Simulation summary

* antipolar orthorhombic (Pbca) Hf0.5Zr0.5O2 with Ag on 6.25% of the cation sites and compensating vacancies on 4.69% of the O sites, stress-free, one quasi-random Hf15Zr15Ag2O61 cell: r2SCAN+rVV10 average Bader charge per Ag atom 0.64 e, average Bader charge per Hf atom 2.72 e, average Bader charge per Zr atom 2.67 e, average Bader charge per O atom -1.35 e